Within HSEsol, the Au-In-Sn compound AuInSn (P4/nmm) is found to have a volume of 22.3 Å^3/atom.